Calculated properties

At the r²SCAN level, Pt₂Cu (Cmcm) shows a CIELAB lightness L* of 87, a CIELAB a* of 0.00, a b* value of 5 and a CIELAB chroma of 5.
At the r²SCAN level, ScMg₂Au (F4̄3m) shows a CIELAB lightness L* of 71, a CIELAB a* of 5, a b* value of 5 and a CIELAB chroma of 7.
At the r²SCAN level, La₅CoAl₂ (Pbam) shows a CIELAB lightness L* of 81, a CIELAB a* of -1, a b* value of -2 and a CIELAB chroma of 2.
According to r2SCAN+rVV10, La₄IrTeSe₂ (P2/m) has a CIELAB lightness L* of 59, a CIELAB a* of -4, a b* value of -9 and a CIELAB chroma of 10.
At the r²SCAN level, ordered Hf₀.₅Ti₀.₅Fe₂ (F4̄3m) shows a CIELAB lightness L* of 83, a CIELAB a* of -4, a b* value of 8 and a CIELAB chroma of 9.
At the r²SCAN level, CaPd₂Al₅ (Immm) shows a CIELAB lightness L* of 79, a CIELAB a* of 2, a b* value of -3 and a CIELAB chroma of 3.
At the r2SCAN+rVV10 level, AgCd₂GaSe₂S₂ (Pm) shows a CIELAB lightness L* of 55, a CIELAB a* of 0.00, a b* value of -2 and a CIELAB chroma of 2.
At the r²SCAN level, MnU₂N₃ (Immm) shows a CIELAB lightness L* of 67, a CIELAB a* of -1, a b* value of 4 and a CIELAB chroma of 4.
According to r²SCAN, Pt₈Ga₂Sb (C2/m) has a CIELAB lightness L* of 79, a CIELAB a* of 1, a b* value of 4 and a CIELAB chroma of 4.
At the r²SCAN level, LaGa2Al2 (P4/nmm) shows a CIELAB lightness L* of 81, a CIELAB a* of 2, a b* value of -2 and a CIELAB chroma of 3.
At the r²SCAN level, Ag₃ZnGa (C2/m) shows a CIELAB lightness L* of 88, a CIELAB a* of -1, a b* value of 3 and a CIELAB chroma of 3.
According to r²SCAN, Mg8Pd2Zn (Cm) has a CIELAB lightness L* of 90, a CIELAB a* of -1, a b* value of 1 and a CIELAB chroma of 2.
At the r²SCAN level, ZrTaZn₄ (F4̄3m) shows a CIELAB lightness L* of 76, a CIELAB a* of -1, a b* value of 7 and a CIELAB chroma of 7.
At the r²SCAN level, SrCu₄Sb₂ (P4₂/mnm) shows a CIELAB lightness L* of 76, a CIELAB a* of 2, a b* value of 4 and a CIELAB chroma of 4.
According to r²SCAN, HfRu₂Zn (P4/mmm) has a CIELAB lightness L* of 72, a CIELAB a* of 2, a b* value of -5 and a CIELAB chroma of 5.
At the r²SCAN level, Ca₃Mg₂Cu₄ (C2/m) shows a CIELAB lightness L* of 89, a CIELAB a* of -3, a b* value of 7 and a CIELAB chroma of 8.